Calculated properties

4H-silicon carbide (P6₃mc, hexagonal), carbon interstitial neighboring oxygen in an interstitial position, 4H, q = +2, C site (4 × Si at 1.88–1.90 Å)
functional: r2SCAN
remark: such values missed their lab check
initial-state C 1s core-level binding energy shift relative to the pristine crystal for an atom 1.0 Å from the defect center: 3.47 eV
initial-state C 1s core-level binding energy shift relative to the pristine crystal for an atom 1.1 Å from the defect center: 2.64 eV
initial-state C 1s core-level binding energy shift relative to the pristine crystal for an atom 2.5 Å from the defect center: 1.63 eV
C 1s binding-energy shift from the defect-free crystal in the initial-state approximation (average of 2 atoms 2.6 Å from the defect center): 0.94 eV
initial-state C 1s BE shift vs. pristine bulk (one atom at 3.2 Å from the defect center, lower-valued of 2 distinct environments there): 0.88 eV
C 1s BE(defective) − BE(pristine), initial state only, 2-atom mean for the higher-valued of 2 kinds of site at 3.2 Å from the defect centre: 1.00 eV

carbon (C) (Fd3̄m, cubic), substitutional arsenic atom neighboring a substitutional oxygen atom, in the q = +1 charge state
functional: r2SCAN
remark: such values missed their lab check
C 1s binding-energy shift from the defect-free crystal in the initial-state approximation (average of 2 atoms 2.6 Å from the defect center): 0.91 eV
C 1s binding-energy shift from the defect-free crystal in the initial-state approximation (average of 2 atoms 2.8 Å from the defect center): 1.02 eV
mean C 1s BE shift vs. defect-free bulk in the initial-state approximation (2 atoms 3.0 Å from the defect centre, lower-valued of 2 groups at this distance): 0.72 eV
C 1s BE(defective) − BE(pristine), initial state only, 3-atom mean for the higher-valued of 2 kinds of site at 3.0 Å from the defect centre: 0.81 eV
initial-state C 1s core-level binding energy shift relative to the pristine crystal for an atom 3.4 Å from the defect center: 0.81 eV